Simulation summary

## dissociation of adsorbed BH2OH into adsorbed BHOH and H on Mo(111)
r²SCAN+rVV10//rev-vdW-DF2 results
remark: the same calculation in rev-vdW-DF2 missed its lab check
intrinsic activation energy of the surface step, from the adsorbed reactant: 0.16 eV
transition-state energy referenced to the vapor-phase reactant: -2.04 eV

## dissociation of adsorbed SiCl2 into adsorbed SiCl and Cl on Ru(0001)
optB88-vdW//rev-vdW-DF2 results
remark: the same calculation in rev-vdW-DF2 missed its lab check
intrinsic activation energy of the surface step, from the adsorbed reactant: 0.10 eV
transition-state energy referenced to the vapor-phase reactant: -3.16 eV